First-principles data

formula & space group & system & functional & remark & result \\
\hline
monoclinic cesium zinc hafnium nitride (Cs₂ZnHf₅N₈) & P2/m, monoclinic & - & r2SCAN & - & ΔEf -1.35 eV per atom \\
monoclinic AsPS₃ & P2₁/c, monoclinic & start: r²SCAN & G0W0 from r2SCAN & - & smallest direct quasiparticle gap from G0W0 on top of r2SCAN 3.08 eV; Eg,dir − Eg (G0W0 on r2SCAN) 0.05 eV \\
monoclinic Ni₁₁Pt₂₀Cu₄Au₄Zn₃ & C2/m, monoclinic & - & r2SCAN & - & atomic volume 13.9 Å³ per atom \\
hexagonal terbium beryllium phosphide (TbBeP) & P6₃/mmc, hexagonal & - & r2SCAN & - & atomic volume 15.9 Å³ per atom \\
rhombohedral potassium nickel oxide (KNi₄O₈) & R3̄m, rhombohedral & - & r2SCAN & the magnetic order is undecided & site magnetic moment (max.) 0.89 μ_B; magnetization 0.07 T; absolute value of the spin polarization at EF 89 %; magnetic energy difference ΔE = E_other − EFM (lowest-energy other order) 0.0 meV per magnetic atom \\
tetragonal Rb₄Si₅O₁₂ & P4̄, tetragonal & - & HSE06 & - & calculated bandgap energy 5.99 eV \\
tetragonal Mg₃Ag₅ intermetallic & P4̄m2, tetragonal & - & LDA & - & shear modulus of elasticity 26 GPa; Young's modulus of elasticity 71 GPa \\
monoclinic manganese gallium oxide (MnGaO₃) & C2/m, monoclinic & - & r2SCAN & - & ΔEf -2.04 eV per atom \\
rhombohedral SrLa₂O₃S & R3m, rhombohedral & (011̄5)-oriented surface & r2SCAN & - & surface formation energy 0.61 J m-2 \\
hexagonal Sc₂Zr₂Mn₃Fe₃Ru₂ & P6̄m2, hexagonal & (101̄1)-oriented surface & r2SCAN & - & surface formation energy 2.15 J m-2 \\
tetragonal MgFePd₂ intermetallic & I4/mmm, tetragonal & (112)-oriented surface, slab: large & r2SCAN & - & r²SCAN adsorption energy of C 2.99 eV; r²SCAN adsorption energy of O -0.62 eV; difference in adsorption energies (C minus O) at the r²SCAN level 3.61 eV \\
trigonal Ni₂Ga₂Al intermetallic & P3̄m1, trigonal & (112̄0)-oriented surface, spin-unpolarized & r2SCAN & - & work function 4.79 eV \\
rhombohedral potassium scandium selenide (KScSe₂) & R3̄m, rhombohedral & (101̄4)-oriented surface & r2SCAN & - & ionization potential 4.80 eV \\
orthorhombic sodium copper tantalum oxide (NaCu₂Ta₄O₁₂) & Immm, orthorhombic & - & r2SCAN & - & density ρ 8.12 g/cm³; atomisation energy per atom 6.50 eV per atom; electronic density of states at the Fermi level N(EF) 0.259 per eV per atom \\
NiPdF8 & C2 & - & HSE06 & - & calculated smallest direct gap 2.67 eV \\
tetragonal Ba₂ZrSe₂S₂ & I4/mmm, tetragonal & - & HSE06 & - & calculated bandgap energy 1.17 eV \\